With HSE, we obtain for a substitutional Br impurity at the F site (Br_F) (site 2 of 6) in Ba2TiOF6 (Cc) (substitution level 1/24) a calculated largest eigenvalue gap in the neighborhood of the Fermi level of 4.853 eV and a calculated energy separation between the highest filled and lowest empty states of 4.853 eV.
With r²SCAN, we obtain for the (10-11) surface of Ti7Sn4 (R-3m) (4.8 Å film) a work function Φ of 4.02 eV.
With HSE, we obtain for Pt substituting for Ti in TiRh3 (Pm-3m) (1 in 8) a density of states within about 0.4 eV of the Fermi energy of 0.544 states/eV per atom.
With GGA-PBEsol, we obtain for WCr4Ga (F-43m) a density of states within about 0.4 eV of the Fermi energy of 0.718 states/eV per atom.
Calculations on a neutral S interstitial (S_i) in KIrS2 (R-3m) (supercell size: 28 atoms, reference: pure elements) with GGA-PBEsol yield a formation energy E_f of 1.82 eV.
With GGA-PBEsol, we obtain for Mg5Rh6Sn (010) (Cmmm) (6.6 Å slab) a surface energy per unit area of 1.81 J m-2.
Calculations on the (110) surface of MnRuNiGa (F-43m) (6.2 Å film) with PBEsol+DMFT yield a largest paramagnetic-state d-shell local moment at long times of 3.825 Bohr magnetons and a maximum instantaneous local moment of a d shell of 3.938 Bohr magnetons.
With GGA-PBEsol, we obtain for a neutral O interstitial (O_i) in cubic perovskite strontium ferrate(IV) (Pm-3m) (simulation box of 35 atoms) a density of states within about 0.4 eV of the Fermi energy of 0.258 states/eV per atom, a DOS spin polarization near E_F of -34.26 %, a total spin magnetic moment of the cell of 22.67 Bohr magnetons and a maximum site-projected spin moment of 2.704 Bohr magnetons.
With GGA-PBEsol, we obtain for PtCuZn3 (C2/c) a Debye temperature from elastic constants of 281.9 K.
Calculations on a substitutional Ta impurity at the Y site (Ta_Y) (12-fold site) in Y4RuIr (C2/c) (substitution level 1/16) with PET-OMat-S (machine-learned potential) yield a substitutional energy of 1.24 eV.
With r2SCAN+SOC, we obtain for La4AuAg2Ga (R-3m) an E_form of -0.52 eV atom⁻¹.
Calculations on a substitutional Hf impurity at the Zr site (Hf_Zr) in Y5Zr3N8 (R-3m) (substitution level 1/6) with HSE yield a substitutional energy of 0.02 eV.